We ran r2SCAN on ZrMg [#164] and found that its theoretical band gap is 0.00 eV. We ran r2SCAN+rVV10 on C10H12N2O5 [#4] and found that its energy above hull is 240 meV/atom, its cohesive energy is 4.82 eV/atom and its density is 1.62 g/cm³. We ran r2SCAN+U shifted to the HSE06 gap on VFeTl2F6 [#139] and found that its refractive index at long wavelengths is 1.81, its electronic permittivity is 3.28, its refractive index at 589 nm is 1.85, its birefringence at long wavelengths is 0.024, its birefringence at 589 nm is 0.037 and its onset of direct absorption at 1 per μm is 3.37 eV. We ran r2SCAN on RhPtSrO6 [#149] and found that its distance to the next valence band of its spin is 0.18 eV. When InHgLi2F8 [#119] is calculated with HSE06, the theoretical least direct gap is 1.98 eV and the theoretical band gap with spin-orbit coupling is 1.96 eV. We ran r2SCAN on TaLaAsO [#129] and found that its width of hyperbolic range is 0.45 eV and its mean interband ε2 from 800 to 2500 nm is 1.5. When Pu2YI6 [#12] is calculated with HSE06, the theoretical band gap is 0.00 eV. When W5V5Ti2 [#156] is calculated with r2SCAN, the nearest neighbours (V–W) is 2.65 Å, the nearest neighbours (Ti–V) is 2.67 Å and the nearest neighbours (W–W) is 2.67 Å.